Computed values

platinum silicide (Pt₂Si) in I4/mmm, V_Pt–V_Si complex / r2SCAN (remark: not checked against measurements; a lower path may exist) / activation volume of migration along the c axis -4.5 Å³ / effective attempt frequency from the Vineyard formula, c direction 290 THz / absolute value of the imaginary vibrational frequency at the transition state for the jump along the c axis 3.4 THz
Al-Lu compound Al₂Lu in Fd3̄m, V_Al–V_Lu complex / r2SCAN (remark: not checked against measurements) / migration volume 1.9 Å³ / Vineyard prefactor 9.8 THz / magnitude of the imaginary frequency at the saddle point 4.0 THz
Rh2Si in Pnma, Rh on Si's site paired with one Si vacancy / r2SCAN (remark: not checked against measurements; a lower path may exist) / ΔV_m (b axis) 7.1 Å³ / effective attempt frequency ν* from the Vineyard formula, b direction 3.7 THz / magnitude of the imaginary frequency at the saddle point along b 5.4 THz
Sc-Al compound ScAl in Pm3̄m, V_Sc–V_Al complex / r2SCAN (remark: not checked against measurements; uses lower magnetic states in which it wasn't relaxed) / migration volume 3.8 Å³ / Vineyard prefactor 44 THz / magnitude of the imaginary frequency at the saddle point 2.4 THz